Calculated properties

formula & symmetry & system & method & calculated minimum vertical band gap [eV] \\
\hline
RbLiWO4 & I-4 & on the lattice of CsLiWO4 & GW (G0W0@r²SCAN) & 6.899 \\